Computed values

Sb in place of Si at the interface of SiO2 on Si(111), abrupt model, 1.95×10¹⁴ per cm²; HSE06 (remark: a nearly equal site gives another shift; includes band bending; an idealized interface; this method failed its lab check); potential step from the dopant (rise of SiO2's bands against Si's) -0.58 eV
SiO2/Si(001):Al_Si, interface site, abrupt model, 1.69×10¹⁴ per cm²; r2SCAN (remark: includes band bending; an idealized interface; this method failed its lab check); potential step from the dopant (rise of SiO2's bands against Si's) 0.62 eV
P_Si substitutional defect at the Si(001)-SiO2 interface, graded-interface model, 1.69×10¹⁴ per cm²; HSE06 (remark: includes band bending; an idealized interface; this method failed its lab check); potential step from the dopant (rise of SiO2's bands against Si's) -0.60 eV
Si(001)/SiO2 interface with interstitial Na, graded model, 1.69×10¹⁴ per cm²; HSE06 (remark: includes band bending; a lone dopant may differ; an idealized interface; this method failed its lab check); potential step from the dopant (rise of SiO2's bands against Si's) -2.01 eV
Ga_Si substitutional defect at the Si(001)-SiO2 interface, graded-interface model, 1.69×10¹⁴ per cm²; r2SCAN (remark: includes band bending; an idealized interface; this method failed its lab check); potential step from the dopant (rise of SiO2's bands against Si's) 0.44 eV
Li as an interstitial at the interface of SiO2 on Si(001), graded model, 0.42×10¹⁴ per cm²; r2SCAN (remark: includes band bending; an idealized interface; this method failed its lab check); potential step from the dopant (rise of SiO2's bands against Si's) -0.83 eV
B substituting for Si at the β-Si3N4/Si(111) interface, 1.95×10¹⁴ per cm²; HSE06 (remark: another sort of site lies lower; a nearly equal site gives another shift; includes band bending; an idealized interface; this method failed its lab check); potential step from the dopant (rise of Si3N4's bands against Si's) 0.26 eV
SiO2 layer on 4H-SiC(0001) with Si replaced by Ga at the interface, 1.74×10¹⁴ per cm²; r2SCAN (remark: includes band bending; an idealized interface; this method failed its lab check); potential step from the dopant (rise of SiO2's bands against SiC's) 0.09 eV
B in place of Ge at the interface of GeO2 on Ge(111), 1.79×10¹⁴ per cm²; r2SCAN (remark: includes band bending; an idealized interface; this method failed its lab check); potential step from the dopant (rise of GeO2's bands against Ge's) 0.30 eV
As replacing Si at the interface between Si(001) and SiO2, model with interface roughness, 0.84×10¹⁴ per cm²; r2SCAN (remark: another sort of site lies lower; a nearly equal site gives another shift; includes band bending; an idealized interface; this method failed its lab check); potential step from the dopant (rise of SiO2's bands against Si's) -0.32 eV
P substituting for Si at the interface between CaF2 and the Si(111) substrate, 1.95×10¹⁴ per cm²; r2SCAN (remark: includes band bending; an idealized interface; this method failed its lab check); potential step from the dopant (rise of CaF2's bands against Si's) -0.31 eV
SiO2/Si(001):La_Si, interface site, abrupt model, 1.69×10¹⁴ per cm²; r2SCAN (remark: includes band bending; a lone dopant may differ; an idealized interface; this method failed its lab check); potential step from the dopant (rise of SiO2's bands against Si's) 1.47 eV
SiO2/Si(111):N_Si, interface site, abrupt model, 1.95×10¹⁴ per cm²; r2SCAN (remark: another sort of site lies lower; includes band bending; an idealized interface; this method failed its lab check); potential step from the dopant (rise of SiO2's bands against Si's) -0.31 eV
substitutional B at the SiO2/Si(001) interface, Si site, dimer model, 1.69×10¹⁴ per cm²; r2SCAN (remark: includes band bending; an idealized interface; this method failed its lab check); potential step from the dopant (rise of SiO2's bands against Si's) 0.64 eV
Ga in place of Si at the interface of CaF2 on Si(111), 1.95×10¹⁴ per cm²; r2SCAN (remark: a nearly equal site gives another shift; includes band bending; an idealized interface; this method failed its lab check); potential step from the dopant (rise of CaF2's bands against Si's) 0.45 eV
interstitial F at the SiO2/Si0.5Ge0.5(001) interface, 1.62×10¹⁴ per cm²; HSE06 (remark: another sort of site lies lower; includes band bending; a lone dopant may differ; an idealized interface; this method failed its lab check); potential step from the dopant (rise of SiO2's bands against Si0.5Ge0.5's) 0.30 eV
interfacial B occupying Ge or Si lattice sites in the SiO2/Si0.5Ge0.5(001) heterostructure, 0.81×10¹⁴ per cm²; r2SCAN (remark: includes band bending; an idealized interface; this method failed its lab check); potential step from the dopant (rise of SiO2's bands against Si0.5Ge0.5's) 0.39 eV
Na as an interstitial at the interface of SiO2 on Si0.75Ge0.25(001), 0.83×10¹⁴ per cm²; r2SCAN (remark: includes band bending; an idealized interface; this method failed its lab check); potential step from the dopant (rise of SiO2's bands against Si0.75Ge0.25's) -1.41 eV
Si(111)/SiO2 interface with interstitial H, graded model, 1.95×10¹⁴ per cm²; r2SCAN (remark: another sort of site lies lower; includes band bending; an idealized interface; this method failed its lab check); potential step from the dopant (rise of SiO2's bands against Si's) -0.56 eV
interfacial In occupying Ge or Si lattice sites in the SiO2/Si0.5Ge0.5(001) heterostructure, 0.81×10¹⁴ per cm²; r2SCAN (remark: includes band bending; an idealized interface; this method failed its lab check); potential step from the dopant (rise of SiO2's bands against Si0.5Ge0.5's) 0.28 eV
F interstitial at the interface between GeO2 and the Ge(001) substrate, 1.55×10¹⁴ per cm²; HSE06 (remark: a nearly equal site gives another shift; includes band bending; a lone dopant may differ; an idealized interface; this method failed its lab check); potential step from the dopant (rise of GeO2's bands against Ge's) 0.54 eV
SiO2 layer on 4H-SiC(0001) with Si replaced by La at the interface, 1.74×10¹⁴ per cm²; r2SCAN (remark: includes band bending; an idealized interface; this method failed its lab check); potential step from the dopant (rise of SiO2's bands against SiC's) -1.14 eV
SiO2 layer on 4H-SiC(0001) with Si replaced by Hf at the interface, 1.74×10¹⁴ per cm²; HSE06 (remark: a nearly equal site gives another shift; includes band bending; an idealized interface; this method failed its lab check); potential step from the dopant (rise of SiO2's bands against SiC's) -0.66 eV